DFT results

Q: What does RPBE ΔSCF on r2SCAN+rVV10 geometries give for a surface Co atom (bonded to H and 9 Co, and to S of the adsorbate; 0.2 Å above the adsorbate-free surface's top heavy atom) beside reacted MeSH (split into CH3S (on Co) and H (on Co)) on uncovered (0001) face of cobalt (surface coverage 1.19 nm⁻²) (remark: its lab check passed, but had no case like this; its calibration, in a metal, may not carry over; other products may be lower; about the mean of a spin-split line)?
A: The Co 2p3/2 BE (vs. EF, one-point calibration to experiment) is 778.16 eV.

Task: estimate the BEEF-vdW on rescaled rev-vdW-DF2 geometries result for Br in place of one Al atom 2.2 Å below the Al/Ir-terminated IrAl(110) surface (remark: the same calculation in rev-vdW-DF2 missed its lab check on pure metals).
Answer: formation energy of substitutional Br on the Al site relative to HBr(g) − 1/2 H2(g) and Al(s) 6.42 eV and segregation energy E_seg with respect to the same type of site at a depth of 4.4 Å (negative if this site is favoured) -0.86 eV